* amorphous In-Ga oxide (In:Ga = 3:1), O atom (bonded to 2 In and 1 Ga; to 1 In and 2 Ga without the defect; 2.55 Å from the defect) at interstitial H (charge +1; as a hydroxyl; nearest metals Ga at 2.5 Å, In at 2.5 Å, Ga at 2.7 Å, In at 2.7 Å and Ga at 3.0 Å): HSE06 on r²SCAN geometries (remark: such values missed their lab check; a learned potential made the glass; includes a lasting rearrangement of the glass) electric quadrupole coupling constant C_Q of the O-17 nucleus 5.49 MHz
* In-Ga-Zn oxide (amorphous, 1:4:1 metal atomic ratio), O atom (bonded to 3 Ga at 1.86 to 1.92 Å), defect-free, quenched sample 3: r2SCAN meta-GGA (remark: such values missed their lab check; a learned potential made the glass) electric quadrupole coupling constant C_Q of the O-17 nucleus 5.92 MHz, asymmetry parameter of the nuclear quadrupole interaction 0.48
* an extra Ag atom in fluorosilicate glass (SiOF) with 7% F, Fermi level at mid-gap: HSE06 on r²SCAN geometries (remark: not checked against measurements; the glass is a bond-switching model) charge state with the lowest formation energy 1 e
* Pt migration along the Ti-terminated Rh(111)/TiN(111) coincidence interface, matched at 16:13 surface cells, rotated by 13.9°, TiN strained by -0.4% and -0.4%: RPBE (remark: the same calculation in r2SCAN missed its lab check; an idealized interface) energy of substitutional Pt relative to the lowest-energy Pt configuration there 0.00 eV
* reaction AlCl* → Al* + Cl* on Al-terminated D023-ZrAl3(110): r²SCAN+rVV10//rev-vdW-DF2 (remark: the same calculation in rev-vdW-DF2 missed its lab check) activation energy (E_a) relative to the adsorbed reactant state 0.42 eV, E_a,app (from the gas-phase reactant) -1.92 eV
* bimolecular surface reaction of WCl6 and AlH3 adsorbates to WCl5 and AlH3Cl adsorbates on the (110) face of tungsten: optB88-vdW//rev-vdW-DF2 (remark: this method puts whole depositions too far uphill) surface reaction energy ΔE, each adsorbate in its own cell -3.75 eV
* (NH2 + H)/Si(100)-(2×1) (one pair on each dimer, every NH2 on the same side of the row), etch step (*Si)2(*SiH)Si(NH2) + HF(g) + H2O(g) → (*Si)2SiF(NH2) + *SiH2 + H2O(g) (HF breaking the Si-Si dimer bond, with H2O as the proton's relay), 1.18 nm² cell: r²SCAN+rVV10 (remark: not checked against measurements) E_coads (both molecules before reaction, negative when bound) -1.44 eV
* HfO2 (polar orthorhombic Pca2₁) doped with Sc on 6.25% of the cation sublattice and charge-balanced by vacancies on 1.56% of O sites, (111) film at 0% biaxial strain, one quasi-random Hf30Sc2O63 cell, lowest unconstrained path found for polarization reversal in 32 formula units: r²SCAN+rVV10 (remark: not checked against measurements) ferroelectric switching barrier 44.1 meV per formula unit
* a bilayer of boron phosphide on WSSe (Se-W-S from the bottom) sliding from AbA Bc to AbA Ca stacking, sites lettered from the bottom, anions in capitals, strained to a common lattice: optB86b-vdW (remark: not checked against measurements; sensitive to the choice of valence shells) interlayer binding energy (in AbA Bc stacking) 24.83 meV/Å²
* bimolecular gas-phase exchange SnH3Cl + SiH4 → SnH4 + SiH3Cl: transition-state theory with Eckart tunneling on CCSD(T)//ωB97X-D3(BJ) (remark: not checked against measurements; its basis overbinds saddles with such heavy atoms, so the barrier is probably too low) log10 of the bimolecular rate constant in cm³/(molecule·s) at 100 °C (high-pressure limit) -35.0, log10 of the bimolecular rate constant in cm³/(molecule·s) at 200 °C (high-pressure limit) -30.2, log10 of the bimolecular rate constant in cm³/(molecule·s) at 300 °C (high-pressure limit) -27.0, log10 of the bimolecular rate constant in cm³/(molecule·s) at 400 °C (high-pressure limit) -24.7
* Al(Me-amd)(C2H5)2 adsorbed on Al/Cu-terminated η2-CuAl(001) (axes b < c < a), Me-amd: N,N'-dimethylacetamidinate: r²SCAN+rVV10//rev-vdW-DF2 (remark: the same calculation in rev-vdW-DF2 missed its lab check on binding energies) harmonic ΔG_ads at 200 °C, 10 Pa -0.21 eV, harmonic ΔG_ads at 300 °C, 10 Pa 0.16 eV, harmonic ΔG_ads at 400 °C, 10 Pa 0.52 eV
* dimolybdenum carbide (Mo2C) (Pbcn, No. 60), Ta_{i} diffusion, axes a < c < b: PBEsol on r²SCAN geometries (remark: not checked against measurements) migration energy for three-dimensional diffusion 1.84 eV, highest saddle-point energy along the Ta diffusion path relative to bulk Ta 6.91 eV, relative energy of the true interstitial configuration, referenced to the most stable configuration with the atom on a host site 0.82 eV, diffusion barrier between interstitial sites, excluding paths that rest on a host atom's site 1.05 eV
* rutile tin dioxide (P42/mnm, No. 136), substitutional Ag on the Sn site (Ag_{Sn}), charge -1, spin 1, about D2h symmetry, nucleus: Ag with 6 O at 2.12 to 2.14 Å, part of the defect and with the most spin: r²SCAN on HSE06 geometries (remark: transition-metal guests' couplings missed their lab check; the orbital term is left out, and may be large) b(¹⁰⁷Ag) (A∥ = a + 2b) 2.56 MHz
* 3C-silicon carbide, substitutional N on the C site paired with substitutional B on the C site (N_{C}–B_{C}), 3C polytype, charge +1, spin 1/2, about Cs symmetry, nucleus: Si with 3 C at 1.89 Å and 1 B at 1.94 Å, 1.94 Å from the atom with the most spin: DD-PBE0 on HSE06 geometries (remark: the isotropic part lacks core polarization) A_iso(²⁹Si) 18.3 MHz, anisotropic HF interaction constant b for ²⁹Si (defined by A∥ = a + 2b) 0.46 MHz
* C2H5 adsorbed on Ir(111) precovered with 2.9 PF3 per nm², 1.03 nm² cell: optB88-vdW//rev-vdW-DF2 (remark: the same calculation in rev-vdW-DF2 missed its lab check on clean surfaces) formation energy referenced to gas-phase CH4 and H2 0.67 eV, ΔΔE_ads vs. clean surface (positive = weaker binding) -0.08 eV
* reconstructed clean m-HfO2(001) surface, subsequently with O exchanged for 2 Cl (2.8 per nm²), recoil ejection of HfCl from the surface, kick along the outward normal to the group HfCl as a whole with ligands that it shared with its neighbours, which has 5 Hf-O, 1 Hf-Cl and 1 Cl-Hf bonds to the surface and whose Hf lies 3.62 Å below the highest atom, 1.06 nm² cell at 0 K, one trajectory after a recoil of 25.31 eV, the departing fragment being the kicked atoms with any ligands that hung on them, less any that have broken away: r²SCAN molecular dynamics maximum restoring force on the departing fragment 7.18 eV/Å, rise of the departing fragment at the greatest force 0.68 Å
* amorphous Ga2O3, O atom (bonded to 3 Ga; 3.92 Å from the defect) at interstitial H (charge -1; as H on metal; nearest metals Ga at 1.6 Å, Ga at 2.0 Å, Ga at 3.1 Å, Ga at 3.6 Å and Ga at 3.6 Å): r2SCAN meta-GGA (remark: such values missed their lab check; a learned potential made the glass; usually not the lowest form at this charge) electric quadrupole coupling constant C_Q of the O-17 nucleus 3.83 MHz, asymmetry parameter of the nuclear quadrupole interaction 0.47
* near-interfacial As vacancy in the Al2O3/GaAs(001) heterostructure (Ga-terminated substrate), 1.7 Å into the GaAs from interface 1, the upper cation-terminated (001) face of GaAs against Al2O3, at a site bonded to 4 Ga: r2SCAN meta-GGA (remark: one site in one model; one charge is only metastable; the defect moves or rebonds away from this site; includes a wider rearrangement of the stack; a lower state of another sort isn't counted; not converged with the cell's size; the same calculation in HSE06 missed its lab check) ε(+2/+1) − E_VBM, GaAs -0.22 eV
* the reaction RhF6* → RhF5* + F* on Rh(111) precovered with 6.0 CH3 per nm², 1.01 nm² cell: RPBE//rev-vdW-DF2 (remark: the search may have missed a lower arrangement of the layer; any barrier to entering the layer is left out) E_a,app (from the gas-phase reactant) -2.30 eV
* sodium- and yttrium-codoped wurtzite ZnO, with 4.17% and 4.17% of cation sites occupied, respectively, stress-free, one quasi-random Zn44Na2Y2O48 cell, uniform polarization reversal through the layered hexagonal structure: r2SCAN meta-GGA (remark: the same calculation in r2SCAN+rVV10 missed its lab check; real films switch at far lower fields) intrinsic switching field from the maximum slope of the energy path, forward 16.0 MV/cm, theoretical intrinsic coercivity from the steepest slope of the polarization-reversal path, backward 15.6 MV/cm
* In-Ga-Zn oxide (amorphous, 1:2:1 metal atomic ratio), Zn atom (bonded to 5 O; 3.57 Å from the defect) at interstitial H (charge -1; as H on metal; nearest metals In at 1.7 Å, Ga at 2.5 Å, Ga at 3.1 Å, Ga at 3.1 Å and In at 3.2 Å): r2SCAN meta-GGA (remark: not checked against measurements; a learned potential made the glass; usually not the lowest form at this charge; without the cell's charged background, about 0.2 eV higher per unit of positive charge; with the core hole its sign may differ) initial-state Zn 1s core-level shift (CLS) from the mean Zn binding energy in the defect-free film -0.02 eV, ΔE_B(Zn 1s, initial state) with respect to the same site in the defect-free cell 0.02 eV
* α-alumina (R-3c, No. 167), substitutional Zn on the Al site paired with substitutional F on the O site (Zn_{Al}–F_{O}), charge -2: r2SCAN meta-GGA (remark: such values missed their lab check) initial-state chemical shift of the oxygen 1s binding energy for one atom 2.5 Å from the centre of the defect, referenced to the perfect lattice -1.38 eV, initial-state ΔE_B(O 1s), defective minus perfect crystal, for a single atom 2.6 Å from the defect centre (lower signed value of 2 site types there) -2.12 eV, O 1s BE(defective) − BE(pristine), initial state only, single atom, higher-valued of 2 kinds of site at 2.6 Å from the defect centre -0.97 eV, initial-state chemical shift of the oxygen 1s binding energy for one atom 2.7 Å from the centre of the defect, referenced to the perfect lattice -0.99 eV, O 1s BE shift vs. the defect-free crystal in the initial-state approximation (single atom 2.9 Å from the defect centre, 3rd highest in value of 3 environments at this distance) -1.05 eV, oxygen 1s initial-state chemical shift in binding energy, referenced to the perfect lattice, for the atom with the 2nd highest value among 3 distinct kinds lying 2.9 Å from the centre of the defect -0.83 eV
* monoclinic zirconia, substitutional Cl on the O site paired with substitutional Al on the Zr site (Cl_{O}–Al_{Zr}), charge -1, spin 1/2, on the O site with 3 Zr at a mean 2.09 Å, about C1 symmetry, nucleus: Zr with 6 O at 2.11 to 2.29 Å and 1 Cl at 2.52 Å, with the most spin: PBEsol on HSE06 geometries Voronoi spin population of the atom 0.265 electrons
* amorphous indium-zinc oxide (1:5 In:Zn), Zn atom (bonded to 4 O; to 5 O without the defect; 3.43 Å from the defect) at an O vacancy holding one H (charge +1; as H on metal; the missing O was bonded to 2 In and 1 Zn; nearest metals Zn at 2.0 Å, In at 2.1 Å, In at 2.5 Å, Zn at 2.8 Å and Zn at 3.2 Å): r2SCAN meta-GGA (remark: not checked against measurements; a learned potential made the glass; without the cell's charged background, about 0.2 eV higher per unit of positive charge; with the core hole its sign may differ) initial-state Zn 1s core-level shift (CLS) from the mean Zn binding energy in the defect-free film -0.42 eV, ΔE_B(Zn 1s, initial state) with respect to the same site in the defect-free cell 0.07 eV